## α-quartz SiO2 (P3221), Mg on Si's site next to interstitial Li, charge +1, spin 1, about C2 symmetry
PBEsol on HSE06 geometries results
remark: the ground state is unsure
net spin on all the Li atoms: 0.00 electrons
net spin on all the Mg atoms: -0.01 electrons
net spin on all the O atoms: 2.03 electrons
net spin on all the Si atoms: -0.03 electrons